Computed values

Mg₂CdN₂ in I4/mmm / PET-OMAD-S (machine-learned potential) (remark: without LO-TO splitting) / highest Γ-point phonon frequency 627 cm-1
Rb₂PdSSe in Cmc2₁ / PET-MAD-S 1.6 (machine-learned potential) (remark: without LO-TO splitting) / highest Γ-point phonon frequency 311 cm-1